GaN, Li–Ge complex (Li_Ga–Ge_Ga), +1 charge state, S = 1, near-C1 symmetry by DD-PBE0 on HSE06 geometries => sum of Ga atomic spin populations -0.03 electrons, sum of Ge atomic spin populations 0.00 electrons, sum of Li atomic spin populations 0.06 electrons, sum of N atomic spin populations 1.97 electrons